| compound | space group | case | functional | result |
|---|---|---|---|---|
| CoSbS | P213 | -2.4% biaxial strain in the (001) plane | PW91 | conduction-band effective mass 4.16 m_e |
| orthorhombic PbCsBr3 | Pnma | - | PBEsol | calculated minimum direct energy gap 2.853 eV |
| Al2Li2SiGe3O12 | P1 | -0.8% uniaxial strain along [100] | PBE | distance from Ge to its farthest first-shell neighbor 1.789 angstrom; average lateral strain 0.259 % |
| NbAs | Fm-3m | - | SevenNet-l3i5 (machine-learned potential) | E_f -0.41 eV per atom |